Crystal & Symmetry & Case & Method & Remark & Average binding energy of interstitial F [eV] & Volume expansion upon F insertion [%] & Number of F atoms inserted per formula unit & Energy of the F-filled structure relative to competing phases [meV atom⁻¹] & Average binding energy E$_b$ of the fluorine filling the structure [eV] \\
\hline
Er$_4$Y$_3$Ir$_2$Po$_2$ & Imm2, No. 44 & element: F & r²SCAN & 4f levels left out & 5.73 & 1.7 & 1 & 18 & 5.73 \\
Er$_7$Ru$_2$Po$_2$ & Imm2, No. 44 & element: F & r²SCAN & 4f levels left out & 5.73 & 2.3 & 2 & 36 & 5.73 \\